Calculated properties

Task: estimate the SevenNet-0 (machine-learned potential) result for BN (F-43m) (remark: doubtful: it includes the strain energy of another functional's geometry).
Answer: total energy with respect to the P-6m2 structure 81.64 meV/atom

Q: What does DFT-LDA give for SSeV (#187) (spin-restricted) (remark: doubtful: it includes the strain energy of another functional's geometry)?
A: The energy relative to the solution obtained from ferromagnetic initial spins is -11.68 meV per V atom.

Task: estimate the DFT (PBE) result for platinum monosilicide (#221).
Answer: mean density of states in a window of roughly ±0.2 eV centred on E_F 0.328 states/eV per atom and ⟨v_F⟩ 9.844 10⁵ m/s

Task: estimate the PBE+D3(BJ) result for S3SeSnTi (#156) ((0001)-plane biaxial strain: +2.4%, cell clamped out of plane).
Answer: lowest optical-branch frequency at the BZ center (negative for an imaginary mode) 27.87 1/cm